Calculated properties

1. MnSe (#194), cell parameters taken from NiSe: DFT (LDA) net magnetic moment μ 0.9 Bohr magnetons per atom
2. VReTe₄ (#187), pressurized to 3 GPa: optB86b-vdW net magnetic moment μ 0.1 Bohr magnetons per atom
3. VWSSe₃ (#156): rev-vdW-DF2 net magnetic moment μ 0.0 Bohr magnetons per atom
4. Mn₆RuPdN₂ (#123): DFT-PBE (remark: doubtful) net magnetic moment μ 1.2 Bohr magnetons per atom
5. Rb3Cr2F9 (P63/mmc): PBE+U net magnetic moment μ 0.0 Bohr magnetons per atom
6. Rb₅Fe₂MnO₆ (#122): DFT (r2SCAN) net magnetic moment μ 0.9 Bohr magnetons per atom
7. PdNiAuAg (Cm): DFT-PBE net magnetic moment μ 0.1 Bohr magnetons per atom
8. CoNiCuAl (#119): DFT (r2SCAN) net magnetic moment μ 0.5 Bohr magnetons per atom
9. PdCrO2 (C2/m), -1.5% uniaxial strain along [010]: DFT (r2SCAN) net magnetic moment μ 0.0 Bohr magnetons per atom
10. ScFeRh (Imma), +1.5% biaxial strain in the (001) plane: DFT-PBE net magnetic moment μ 0.7 Bohr magnetons per atom
11. Mn₆RuPtC₂ (#123), cell parameters taken from Mn₆RuPtN₂: WC (remark: doubtful) net magnetic moment μ 0.8 Bohr magnetons per atom
12. grattarolaite (Fe₃PO₇), (0001) biaxial strain, ε = +1.2%: DFT-PBE (remark: not the ground state) net magnetic moment μ 1.4 Bohr magnetons per atom
13. TiVO₄ (#26), (001) biaxial strain, ε = +2%: DFT (r2SCAN) net magnetic moment μ 0.2 Bohr magnetons per atom
14. WReS₃Se (#156): hybrid DFT (HSE06) net magnetic moment μ 0.1 Bohr magnetons per atom
15. D022 Mn3Ga (I4/mmm): DFT-PBEsol net magnetic moment μ 0.4 Bohr magnetons per atom; vs measured: saturation moment per atom = 0.1 μB (D0_22)
16. BaSr3Co4F16 (Cm): PBE+U net magnetic moment μ 0.5 Bohr magnetons per atom